Relaxed structures from a DFT study of a Ga vacancy near the interface of Al2SiO5 on GaN(0001)

They can include metastable forms and reference structures, such as a clean host or a free molecule. Learned potentials proposed many of the starting structures, and made any amorphous part.

A periodic cell (Al30Ga74H4N75O76Si15, charge +4, net moment 1 μB), relaxed in r2SCAN:
274
Lattice="11.4785 0 0 -0.4415 11.47 0 0.5053 -0.5656 23.5528" pbc="T T T"
N 3.548 0.911 0.036
N 2.603 3.947 0.027
Ga 3.556 7.495 0.038
N 0.968 10.126 0.026
N 0.401 1.658 0.053
N 10.247 7.828 0.057
N 7.172 8.554 0.093
N 9.341 10.855 0.073
N 7.92 5.6 0.206
Ga 8.436 0.731 0.487
Ga 5.345 1.487 0.49
Ga 1.341 5.282 0.54
Ga 5.815 9.837 0.52
Ga 2.789 10.54 0.541
Ga 10.624 3.015 0.604
Ga 7.481 3.737 0.553
Ga 4.392 4.456 0.594
Ga 9.788 5.994 0.595
N 4.785 6.277 0.556
Ga 0.551 8.328 0.609
Ga 2.183 2.178 0.652
Ga 8.896 9.065 0.696
Ga -0.364 11.368 0.694
Ga 6.521 6.854 0.765
N 8.492 0.689 2.478
N 5.397 1.415 2.486
N 7.58 3.746 2.539
N 4.403 4.17 2.503
N 1.397 5.274 2.529
N 5.882 9.897 2.515
N 2.763 10.585 2.533
N 2.253 2.164 2.591
N 10.674 2.971 2.567
N 9.768 6.041 2.576
N 0.576 8.324 2.561
N 8.95 9.092 2.623
N -0.337 11.351 2.618
N 6.547 6.814 2.9
Ga 6.761 0.231 3.176
Ga 3.63 0.955 3.186
Ga 0.5 1.68 3.236
Ga 8.913 2.465 3.179
Ga 5.861 3.189 3.187
Ga 2.672 3.963 3.204
Ga 11.081 4.733 3.204
Ga 10.239 7.807 3.239
Ga 1.008 10.113 3.244
Ga 9.372 10.905 3.228
Ga 8.044 5.47 3.281
Ga 1.583 6.944 3.32
Ga 7.206 8.72 3.285
Ga 4.193 9.634 3.285
N 5.333 6.896 3.529
N 5.224 6.601 4.777
N 6.762 0.174 5.131
N 3.657 0.934 5.143
N 8.955 2.457 5.13
N 5.89 3.217 5.133
N 2.754 3.985 5.147
N 11.197 4.752 5.143
N 0.555 1.69 5.178
N 8.143 5.489 5.198
N 1.926 7.048 5.155
N 10.324 7.823 5.174
N 7.238 8.634 5.195
N 4.116 9.385 5.15
N 1.025 10.12 5.178
N 9.406 10.893 5.165
Ga 3.675 7.609 5.749
Ga 0.124 -0.086 5.85
Ga 8.531 0.688 5.817
Ga 5.428 1.41 5.801
Ga 2.306 2.17 5.83
Ga 10.716 2.969 5.805
Ga 7.657 3.712 5.825
Ga 4.488 4.25 5.837
Ga 1.458 5.244 5.841
Ga 9.906 6.028 5.82
Ga 6.921 6.822 5.818
Ga 9.013 9.123 5.841
Ga 0.587 8.368 5.863
Ga 5.898 9.881 5.856
Ga 2.762 10.644 5.86
N 8.54 0.679 7.749
N 5.419 1.458 7.725
N 10.736 2.973 7.738
N 7.645 3.723 7.745
N 4.542 4.513 7.701
N 1.472 5.274 7.75
N 9.881 6.037 7.738
N 6.75 6.792 7.711
N 3.702 7.55 7.67
N 11.609 -0.102 7.797
N 2.343 2.199 7.775
N 0.62 8.354 7.783
N 8.984 9.085 7.768
N 5.865 9.864 7.769
N 2.789 10.61 7.792
Ga 8.104 5.521 8.343
Ga 6.763 0.2 8.372
Ga 3.681 0.92 8.436
Ga 0.556 1.691 8.42
Ga 8.984 2.461 8.409
Ga 5.878 3.234 8.394
Ga 2.771 3.996 8.421
Ga 11.185 4.747 8.395
Ga 4.991 6.286 8.401
Ga 1.938 7.054 8.402
Ga 10.326 7.816 8.406
Ga 7.207 8.582 8.396
Ga 4.106 9.322 8.453
Ga 1.03 10.14 8.507
Ga 9.394 10.863 8.458
N 8.11 5.546 10.248
N 6.753 0.22 10.273
N 8.987 2.482 10.349
N 5.849 3.265 10.312
N 11.199 4.744 10.319
N 4.972 6.261 10.334
N 1.939 7.051 10.319
N 10.356 7.806 10.325
N 7.181 8.56 10.313
N 3.683 0.915 10.38
N 0.541 1.685 10.365
N 2.773 4 10.359
N 4.096 9.292 10.4
N 9.35 10.842 10.416
N 1.023 10.169 10.494
Ga 5.45 1.457 10.95
Ga 2.325 2.195 10.9
Ga 7.638 3.789 10.877
Ga 9.869 6.034 10.884
Ga 6.751 6.771 10.909
Ga 5.882 9.877 10.911
Ga 8.482 0.7 10.981
Ga 10.736 2.995 11.01
Ga 4.536 4.512 11.044
Ga 1.459 5.297 10.973
Ga 0.629 8.322 10.973
Ga 8.95 9.008 11.034
Ga 11.526 -0.073 11.069
Ga 3.673 7.508 11.134
Ga 2.85 10.604 11.149
H 9.044 8.61 12.501
O 6.037 10.364 12.606
O 7.608 3.817 12.715
O 9.803 5.653 12.709
O 6.824 6.373 12.681
O 8.406 1.063 12.83
O 5.52 1.805 12.797
O 2.295 2.038 12.754
O 1.165 5.474 12.844
O 1.043 8.231 12.77
O 11.134 0.349 12.902
O 11.149 3.14 12.896
O 4.184 4.167 12.875
O 3.59 7.026 12.899
O 3.315 10.626 12.924
Al 7.181 2.24 13.419
Al 0.659 1.75 13.528
Al 11.145 4.817 13.512
Al 8.202 5.431 13.52
Al 3.932 2.238 13.558
Al 2.149 6.648 13.785
Al 9.556 0.153 13.886
O 8.176 10.071 14.013
Si 6.488 10.072 14.09
Si 0.605 8.849 14.209
Al 6.355 7.054 14.283
Si 4.285 4.777 14.414
Si 2.895 10.867 14.449
O 10.536 8.889 14.472
O 1.385 10.223 14.519
O 8.137 7.039 14.588
O 5.937 8.659 14.608
O 3.557 0.984 14.778
Al 8.876 8.615 14.841
O 8.752 4.509 14.911
O 5.514 5.654 14.863
O 2.86 5.367 15.045
O 7.278 2.344 15.09
O 4.234 3.245 15.055
O 1.195 7.543 15.08
O 6.534 -0.292 15.163
O 0.872 1.672 15.177
O 11.188 5.263 15.277
O 9.764 0.73 15.464
O 3.592 10.32 15.879
Si 9.752 4.809 16.067
Al 0.097 6.794 16.409
O 8.623 9.131 16.442
Al 3.872 2.186 16.492
Si 6.799 2.423 16.562
Al 5.227 11.026 16.644
Al 1.151 1.121 16.736
O 5.469 1.456 16.826
Al 2.48 4.758 16.805
Al 9.481 1.161 17.046
O 9.981 3.509 17.021
O 9.714 6.197 16.966
O 0.78 10.792 17
O 1.411 3.378 17.083
O 6.575 3.878 17.163
O 11.23 8.233 17.34
O 2.818 1.068 17.358
O 1.465 6.123 17.363
Al 2.673 10.713 17.429
O 3.873 3.811 17.529
O 3.947 6.942 17.487
O 7.843 1.635 17.602
O 6.739 6.924 17.624
Si 8.153 9.651 17.837
O 6.55 10.11 17.763
O 11.188 1.425 18.004
Al 11.449 3.274 17.955
Si 0.414 9.518 17.96
O 9.373 -0.344 18.215
Al 8.432 6.809 18.172
O 2.037 9.113 18.171
O 4.25 10.828 18.231
Si 5.314 7.06 18.321
Al 2.425 7.353 18.277
Al 5.402 4.054 18.413
O 8.452 8.457 18.894
Al 5.48 10.125 19.224
Al 10.708 0.101 19.301
O 8.685 5.407 19.3
O 5.29 5.639 19.281
O 11.218 10.164 19.256
Al 7.449 1.81 19.415
O 11.207 4.175 19.444
O 5.039 8.336 19.361
O 9.058 2.645 19.588
O 6.082 2.913 19.618
Si 9.576 4.205 19.801
O 2.181 6.946 19.912
O 7.159 0.103 19.99
O 10.569 0.9 20.934
Al 5.591 5.917 21.003
O 5.326 10.082 21.089
O 2.282 4.683 21.208
O 1.701 -0.358 21.312
O 1.296 2.552 21.274
O 9.363 7.231 21.334
O 6.324 7.446 21.348
Al 4.583 8.466 21.346
O 2.888 9.024 21.337
O 7.514 2.053 21.363
O 4.488 2.437 21.41
O 9.907 3.944 21.433
Al 0.352 4.219 21.415
O 0.355 6.081 21.413
Si 2.266 6.311 21.369
O 7.998 9.797 21.401
Al 9.312 2.196 21.532
Si 6.063 2.923 21.521
O 0.195 8.655 21.452
Si 6.753 10.802 21.492
O 6.305 4.524 21.628
O 4.022 6.627 21.557
Al 0.733 0.978 21.749
Al 2.953 3.149 21.727
Al 7.902 8.076 21.703
Si 1.487 9.601 21.787
Si 10.857 7.321 21.85
H 4.024 0.375 22.566
H 9.847 10.219 22.606
H 8.352 5.118 22.741
N 7.155 -0.344 23.27
N 2.214 6.502 23.287
N 9.381 1.95 23.436
N 6.223 2.689 23.434
N 11.606 4.186 23.462
N 4.6 8.736 23.456

A periodic cell (Al30Ga74H4N75O76Si15, charge +3), relaxed in r2SCAN:
274
Lattice="11.4785 0 0 -0.4415 11.47 0 0.5053 -0.5656 23.5528" pbc="T T T"
N 3.549 0.916 0.029
N 2.624 3.955 0.048
Ga 3.556 7.495 0.022
N 0.958 10.125 0.036
N 0.413 1.653 0.057
N 10.24 7.828 0.066
N 7.167 8.544 0.106
N 9.337 10.846 0.082
N 7.957 5.579 0.198
Ga 8.426 0.718 0.489
Ga 5.349 1.486 0.494
Ga 5.809 9.83 0.535
Ga 10.633 3.002 0.615
Ga 7.508 3.719 0.558
Ga 4.434 4.475 0.622
Ga 1.342 5.267 0.565
Ga 9.804 5.986 0.599
Ga 0.539 8.331 0.628
Ga 2.777 10.549 0.553
Ga 2.193 2.187 0.663
Ga 6.531 6.813 0.728
Ga 8.887 9.058 0.709
Ga -0.372 11.37 0.704
N 8.481 0.683 2.48
N 5.391 1.42 2.482
N 7.576 3.731 2.535
N 4.466 4.412 2.52
N 1.394 5.274 2.538
N 5.868 9.892 2.527
N 2.739 10.607 2.542
N 2.251 2.183 2.596
N 10.667 2.967 2.575
N 9.767 6.037 2.579
N 0.561 8.332 2.574
N 8.921 9.08 2.635
N -0.355 11.356 2.627
N 6.485 6.77 2.842
Ga 5.792 3.252 3.138
Ga 6.745 0.242 3.176
Ga 3.626 0.981 3.183
Ga 0.507 1.691 3.239
Ga 8.9 2.462 3.179
Ga 2.769 3.998 3.161
Ga 11.085 4.727 3.207
Ga 10.223 7.804 3.242
Ga 9.351 10.899 3.231
Ga 8.027 5.461 3.254
Ga 1.567 6.942 3.323
Ga 7.163 8.671 3.276
Ga 4.171 9.667 3.282
Ga 0.991 10.122 3.251
N 5.239 6.706 3.473
N 5.193 6.52 4.778
N 6.748 0.186 5.133
N 3.65 0.939 5.143
N 8.947 2.46 5.132
N 5.874 3.234 5.111
N 2.763 3.998 5.131
N 11.185 4.756 5.146
N 4.105 9.381 5.144
N 0.553 1.698 5.185
N 8.125 5.499 5.178
N 1.912 7.054 5.157
N 10.311 7.827 5.178
N 7.218 8.631 5.187
N 1.012 10.126 5.185
N 9.394 10.896 5.169
Ga 3.674 7.594 5.73
Ga 11.592 -0.076 5.848
Ga 8.517 0.694 5.815
Ga 5.416 1.442 5.788
Ga 2.313 2.196 5.818
Ga 10.707 2.973 5.803
Ga 7.636 3.719 5.802
Ga 4.504 4.342 5.785
Ga 1.457 5.239 5.826
Ga 9.886 6.03 5.81
Ga 6.881 6.822 5.792
Ga 8.994 9.124 5.833
Ga 5.886 9.889 5.842
Ga 0.576 8.37 5.861
Ga 2.752 10.652 5.854
N 5.408 1.47 7.721
N 10.725 2.981 7.74
N 7.633 3.731 7.733
N 4.537 4.53 7.682
N 1.465 5.277 7.742
N 9.87 6.042 7.732
N 6.739 6.798 7.698
N 3.695 7.552 7.659
N 11.597 -0.093 7.799
N 8.529 0.687 7.751
N 2.335 2.21 7.773
N 0.609 8.358 7.783
N 8.972 9.094 7.763
N 5.857 9.874 7.758
N 2.778 10.617 7.788
Ga 8.091 5.528 8.331
Ga 6.748 0.211 8.366
Ga 3.671 0.929 8.43
Ga 0.549 1.701 8.415
Ga 8.971 2.471 8.403
Ga 5.861 3.25 8.381
Ga 2.776 4.007 8.41
Ga 11.179 4.756 8.389
Ga 4.983 6.289 8.399
Ga 1.931 7.057 8.39
Ga 10.312 7.822 8.397
Ga 7.194 8.585 8.382
Ga 4.099 9.325 8.43
Ga 1.018 10.147 8.499
Ga 9.381 10.872 8.458
N 8.102 5.552 10.24
N 6.738 0.232 10.271
N 8.976 2.491 10.348
N 5.836 3.274 10.309
N 11.195 4.756 10.319
N 4.965 6.264 10.338
N 1.933 7.056 10.309
N 10.341 7.814 10.317
N 7.17 8.566 10.301
N 3.668 0.919 10.381
N 0.53 1.696 10.363
N 2.772 4.01 10.359
N 4.092 9.294 10.372
N 9.337 10.853 10.422
N 1.009 10.175 10.489
Ga 2.314 2.207 10.898
Ga 7.626 3.797 10.871
Ga 9.859 6.042 10.881
Ga 6.744 6.779 10.904
Ga 5.87 9.884 10.898
Ga 8.466 0.712 10.985
Ga 5.432 1.469 10.952
Ga 10.726 3.007 11.005
Ga 1.459 5.305 10.976
Ga 0.617 8.325 10.955
Ga 8.935 9.015 11.028
Ga 11.516 -0.061 11.072
Ga 4.529 4.517 11.063
Ga 3.667 7.521 11.123
Ga 2.843 10.596 11.129
H 9.015 8.607 12.495
O 6.049 10.36 12.594
O 7.595 3.829 12.712
O 9.805 5.667 12.712
O 6.84 6.391 12.678
O 1.012 8.203 12.75
O 8.383 1.085 12.839
O 5.489 1.82 12.801
O 2.269 2.079 12.75
O 11.124 0.375 12.91
O 11.132 3.159 12.892
O 4.182 4.168 12.913
O 1.192 5.465 12.861
O 3.596 7.053 12.889
O 3.335 10.482 12.889
Al 7.148 2.257 13.423
Al 0.647 1.782 13.532
Al 11.152 4.834 13.512
Al 8.205 5.428 13.527
Al 3.898 2.24 13.598
Al 2.174 6.653 13.797
Al 9.542 0.181 13.893
O 8.174 10.092 14.009
Si 6.485 10.084 14.085
Si 0.586 8.836 14.181
Al 6.36 7.052 14.28
Si 2.897 10.816 14.392
Si 4.297 4.771 14.452
O 10.522 8.882 14.457
O 1.364 10.218 14.457
O 8.138 7.034 14.608
O 5.953 8.663 14.609
O 3.507 0.917 14.682
Al 8.864 8.625 14.837
O 8.772 4.482 14.904
O 5.567 5.616 14.861
O 6.513 -0.269 15.142
O 7.182 2.404 15.093
O 4.142 3.248 15.123
O 2.939 5.476 15.097
O 1.187 7.552 15.072
O 0.832 1.763 15.197
O 11.19 5.275 15.278
O 9.765 0.771 15.464
O 3.583 10.291 15.848
Si 9.768 4.785 16.064
Al 0.093 6.795 16.408
O 8.632 9.19 16.42
Al 1.113 0.966 16.64
Si 6.743 2.448 16.582
Al 5.205 11.065 16.625
Al 3.781 2.337 16.688
O 5.396 1.499 16.839
Al 2.688 4.982 16.94
O 0.778 10.693 16.908
Al 9.516 1.326 17.021
O 10.071 3.443 16.973
O 9.695 6.158 16.973
O 1.618 3.552 17.07
O 6.613 3.895 17.235
O 2.756 1.04 17.326
O 11.179 8.217 17.348
O 1.447 6.204 17.395
Al 2.674 10.686 17.389
O 7.823 1.623 17.556
O 3.98 3.867 17.687
O 3.895 6.667 17.67
O 6.541 10.112 17.736
O 6.69 6.824 17.753
Si 8.158 9.692 17.821
O 11.282 1.432 17.95
Al 11.625 3.297 17.868
Si 0.403 9.486 17.944
O 9.381 -0.292 18.211
Al 8.42 6.775 18.211
O 2.036 9.102 18.162
O 4.237 10.821 18.209
Al 2.397 7.364 18.366
Si 5.291 6.918 18.511
Al 5.517 4.066 18.568
O 8.443 8.464 18.851
Al 5.473 10.107 19.203
O 11.251 10.195 19.222
Al 10.74 0.136 19.265
O 8.759 5.358 19.288
Al 7.5 1.714 19.387
O 11.26 4.117 19.389
O 4.949 8.313 19.35
O 9.092 2.579 19.547
O 5.327 5.581 19.54
O 6.152 2.802 19.637
Si 9.636 4.136 19.757
O 7.134 0.03 19.942
O 2.078 7 19.982
O 10.616 0.891 20.92
O 5.321 10.053 21.084
O 2.271 4.699 21.223
O 1.712 -0.367 21.312
O 1.346 2.546 21.285
O 9.347 7.248 21.335
Al 4.577 8.432 21.303
O 7.574 1.898 21.369
O 4.553 2.592 21.413
O 9.963 3.876 21.392
Al 0.373 4.2 21.429
Al 5.637 5.821 21.41
O 0.322 6.059 21.446
Si 2.248 6.322 21.41
O 6.299 7.455 21.357
O 2.898 9.045 21.363
O 7.997 9.797 21.407
Al 9.352 2.146 21.534
Si 6.182 2.899 21.515
O 6.67 4.442 21.506
O 3.972 6.659 21.548
O 0.19 8.65 21.459
Si 6.742 10.793 21.485
Al 7.88 8.079 21.719
Al 0.766 0.978 21.753
Al 2.984 3.184 21.75
Si 1.486 9.595 21.8
Si 10.84 7.318 21.859
H 4.016 0.36 22.559
H 9.846 10.207 22.614
H 8.368 5.065 22.731
N 7.143 -0.365 23.273
N 2.204 6.494 23.324
N 9.404 1.929 23.438
N 6.259 2.679 23.422
N 11.615 4.17 23.469
N 5.41 5.662 23.543
N 4.585 8.728 23.518

A periodic cell (Al30Ga74H4N75O76Si15, charge +2, net moment 1 μB), relaxed in r2SCAN:
274
Lattice="11.4785 0 0 -0.4415 11.47 0 0.5053 -0.5656 23.5528" pbc="T T T"
N 3.547 0.894 0.034
N 2.613 3.938 0.047
Ga 3.555 7.474 0.033
N 0.959 10.11 0.043
N 0.408 1.639 0.06
N 10.236 7.816 0.072
N 7.164 8.525 0.117
N 9.335 10.833 0.086
N 7.945 5.568 0.205
Ga 8.426 0.706 0.501
Ga 5.348 1.47 0.5
Ga 10.63 2.99 0.625
Ga 7.502 3.708 0.567
Ga 4.427 4.45 0.637
Ga 1.337 5.252 0.577
Ga 9.791 5.975 0.613
Ga 0.535 8.315 0.64
Ga 5.81 9.814 0.552
Ga 2.782 10.527 0.573
Ga 2.192 2.17 0.672
Ga 8.882 9.047 0.726
Ga -0.373 11.356 0.714
Ga 6.517 6.797 0.775
N 8.483 0.674 2.486
N 5.396 1.389 2.476
N 7.572 3.717 2.533
N 4.451 4.352 2.512
N 1.387 5.263 2.541
N 5.876 9.882 2.531
N 2.247 2.146 2.597
N 10.668 2.958 2.579
N 9.745 6.029 2.587
N 0.563 8.313 2.582
N 8.927 9.078 2.645
N 2.759 10.559 2.554
N -0.351 11.341 2.634
N 6.486 6.802 2.86
Ga 5.785 3.226 3.138
Ga 6.744 0.22 3.183
Ga 3.635 0.948 3.184
Ga 0.507 1.678 3.247
Ga 8.895 2.457 3.183
Ga 2.765 3.97 3.163
Ga 11.072 4.725 3.212
Ga 10.219 7.794 3.249
Ga 9.352 10.888 3.238
Ga 7.972 5.468 3.254
Ga 1.585 6.929 3.334
Ga 7.159 8.636 3.277
Ga 4.191 9.577 3.294
Ga 1 10.106 3.256
N 5.183 6.814 3.504
N 5.124 6.433 4.896
N 6.748 0.195 5.139
N 3.652 0.939 5.141
N 8.95 2.468 5.134
N 5.873 3.233 5.104
N 2.771 4.007 5.126
N 11.179 4.765 5.149
N 0.562 1.704 5.191
N 8.099 5.519 5.181
N 1.923 7.065 5.166
N 10.31 7.831 5.184
N 7.216 8.64 5.2
N 4.11 9.389 5.167
N 1.015 10.127 5.19
N 9.398 10.902 5.176
Ga 4.559 4.524 5.648
Ga 11.599 -0.07 5.847
Ga 8.516 0.701 5.812
Ga 5.412 1.471 5.78
Ga 2.337 2.223 5.806
Ga 10.711 2.979 5.799
Ga 7.625 3.728 5.788
Ga 1.465 5.242 5.815
Ga 9.868 6.035 5.804
Ga 6.832 6.839 5.799
Ga 3.709 7.591 5.751
Ga 8.987 9.127 5.833
Ga 5.89 9.9 5.846
Ga 0.583 8.369 5.859
Ga 2.761 10.655 5.851
N 4.545 4.562 7.628
N 5.41 1.482 7.719
N 10.728 2.991 7.739
N 7.636 3.743 7.727
N 1.467 5.29 7.737
N 9.871 6.051 7.731
N 6.743 6.815 7.717
N 3.691 7.572 7.685
N 11.601 -0.082 7.801
N 8.532 0.697 7.752
N 2.341 2.223 7.768
N 0.609 8.368 7.786
N 8.975 9.106 7.769
N 5.86 9.888 7.768
N 2.779 10.629 7.791
Ga 5.845 3.279 8.341
Ga 8.09 5.54 8.323
Ga 6.748 0.227 8.36
Ga 3.674 0.943 8.418
Ga 0.558 1.715 8.404
Ga 8.97 2.485 8.392
Ga 2.804 4.026 8.369
Ga 11.185 4.767 8.377
Ga 4.982 6.295 8.394
Ga 1.935 7.067 8.388
Ga 10.313 7.831 8.391
Ga 7.196 8.599 8.385
Ga 4.1 9.338 8.434
Ga 1.021 10.156 8.494
Ga 9.384 10.883 8.452
N 8.105 5.563 10.238
N 6.742 0.246 10.271
N 8.979 2.503 10.343
N 5.836 3.29 10.288
N 2.779 4.022 10.338
N 11.199 4.766 10.315
N 4.968 6.276 10.34
N 1.936 7.067 10.312
N 10.345 7.823 10.316
N 7.175 8.582 10.311
N 3.671 0.931 10.375
N 0.535 1.707 10.359
N 4.096 9.309 10.38
N 9.341 10.865 10.423
N 1.012 10.185 10.49
Ga 5.435 1.489 10.934
Ga 2.321 2.223 10.883
Ga 7.623 3.807 10.856
Ga 9.862 6.05 10.872
Ga 6.747 6.79 10.896
Ga 5.873 9.9 10.898
Ga 8.47 0.726 10.976
Ga 10.729 3.018 10.993
Ga 4.531 4.527 11.047
Ga 1.466 5.312 10.96
Ga 0.621 8.335 10.951
Ga 8.941 9.025 11.026
Ga 11.521 -0.049 11.062
Ga 3.672 7.533 11.121
Ga 2.846 10.613 11.123
H 9.031 8.614 12.493
O 6.037 10.376 12.6
O 2.275 2.088 12.743
O 7.597 3.838 12.702
O 9.81 5.675 12.707
O 6.846 6.4 12.675
O 8.387 1.097 12.835
O 5.493 1.833 12.791
O 1.019 8.216 12.751
O 11.129 0.384 12.907
O 11.136 3.168 12.889
O 4.184 4.181 12.905
O 1.199 5.475 12.854
O 3.601 7.07 12.893
O 3.329 10.512 12.891
Al 7.15 2.269 13.415
Al 0.653 1.79 13.523
Al 11.16 4.843 13.501
Al 8.209 5.435 13.516
Al 3.904 2.253 13.586
Al 2.176 6.664 13.79
Al 9.546 0.193 13.884
O 8.177 10.104 13.995
Si 6.489 10.094 14.083
Si 0.592 8.846 14.181
Al 6.366 7.06 14.273
Si 4.299 4.783 14.444
Si 2.898 10.835 14.396
O 10.528 8.894 14.458
O 1.369 10.228 14.466
O 8.144 7.044 14.604
O 5.962 8.67 14.607
O 3.514 0.937 14.692
Al 8.867 8.637 14.823
O 8.762 4.493 14.902
O 5.566 5.63 14.857
O 7.178 2.407 15.088
O 4.152 3.259 15.113
O 2.939 5.481 15.092
O 1.189 7.558 15.07
O 6.523 -0.268 15.153
O 0.839 1.754 15.189
O 11.187 5.281 15.27
O 9.765 0.775 15.46
O 3.586 10.303 15.849
Si 9.766 4.788 16.057
Al 0.094 6.797 16.403
O 8.627 9.213 16.402
Al 1.115 0.97 16.64
Si 6.744 2.445 16.58
Al 5.212 11.061 16.632
Al 3.788 2.326 16.663
O 5.398 1.493 16.834
Al 2.687 4.979 16.936
O 0.783 10.697 16.915
Al 9.513 1.316 17.022
O 10.069 3.443 16.96
O 9.695 6.157 16.973
O 1.606 3.557 17.06
O 6.607 3.889 17.235
O 2.759 1.042 17.325
O 11.179 8.221 17.339
O 1.448 6.206 17.391
Al 2.676 10.688 17.393
O 7.821 1.615 17.553
O 3.975 3.854 17.675
O 3.894 6.656 17.674
O 6.54 10.103 17.74
O 6.688 6.813 17.764
Si 8.16 9.689 17.813
O 11.28 1.431 17.945
Al 11.617 3.298 17.863
Si 0.404 9.484 17.944
O 9.382 -0.294 18.208
Al 8.419 6.763 18.215
O 2.037 9.097 18.162
O 4.239 10.815 18.213
Al 2.399 7.357 18.372
Si 5.289 6.903 18.523
Al 5.508 4.05 18.571
O 8.457 8.457 18.829
Al 5.473 10.091 19.209
O 11.248 10.191 19.22
Al 10.738 0.133 19.267
O 8.757 5.346 19.287
Al 7.499 1.704 19.393
O 11.256 4.113 19.383
O 4.946 8.302 19.353
O 9.094 2.568 19.537
O 5.319 5.565 19.545
O 6.145 2.783 19.63
Si 9.635 4.123 19.758
O 7.141 0.014 19.947
O 2.073 6.985 19.984
O 10.612 0.882 20.92
O 5.319 10.041 21.085
O 2.264 4.687 21.225
O 1.705 -0.381 21.315
O 1.338 2.534 21.285
O 9.344 7.237 21.337
Al 4.575 8.423 21.33
O 7.577 1.893 21.36
O 4.548 2.59 21.407
O 9.962 3.862 21.39
Al 0.369 4.191 21.449
Al 5.634 5.806 21.432
Si 2.245 6.31 21.417
O 6.296 7.439 21.358
O 2.893 9.034 21.359
O 7.993 9.769 21.403
Al 9.351 2.135 21.544
Si 6.179 2.887 21.526
O 6.672 4.428 21.498
O 0.316 6.049 21.45
O 0.188 8.637 21.464
Si 6.745 10.772 21.491
O 3.967 6.647 21.551
Al 7.875 8.056 21.747
Al 0.762 0.966 21.761
Al 2.977 3.172 21.756
Si 1.483 9.582 21.81
Si 10.836 7.307 21.869
H 4.011 0.331 22.564
H 9.844 10.192 22.619
H 8.348 5.063 22.74
N 7.146 -0.38 23.272
N 2.2 6.481 23.327
N 9.402 1.916 23.441
N 6.256 2.662 23.413
N 11.607 4.16 23.474
N 5.409 5.642 23.542
N 4.587 8.711 23.506
